DFT results

Formula & Symmetry & System & Functional & Remark & Result \\
\hline
TiAu5 & Cmmm & at 10 GPa & PBEsol & without LO-TO splitting & highest Γ-point phonon frequency 231 cm⁻¹ \\
BaIr$_{2}$Pd & R3m & - & r²SCAN & - & formation energy -0.22 eV atom⁻¹ \\
InAl$_{6}$P$_{6}$As & R3m & - & PBEsol & without LO-TO splitting & highest Γ-point phonon frequency 471 cm⁻¹ \\
Zn$_{2}$Al$_{2}$Se$_{5}$ & P$\bar{3}$m1 & - & PBEsol+D3(BJ) & - & formation energy -0.60 eV atom⁻¹ \\
Mg$_{2}$CdO$_{3}$ & Immm & - & PBEsol & - & lowest ω$_{opt}$(Γ) (< 0 if imaginary) 128.7 cm⁻¹; direction-averaged optical dielectric constant 4.246; direction-averaged n(0) 2.061 \\
CuSiO$_{3}$ & Pmma & -1.5% [010] uniaxial strain & rMS-RPBEl & not the ground state & net magnetic moment μ 0.20 μB/atom \\
CaMgAsCl & R$\bar{3}$m & - & HSE06+D3 & - & theoretical minimum direct energy gap 3.358 eV \\
VWMoRu & F-43m & - & HSE06 & doubtful: it includes the strain energy of another functional's geometry & formation energy -0.11 eV atom⁻¹ \\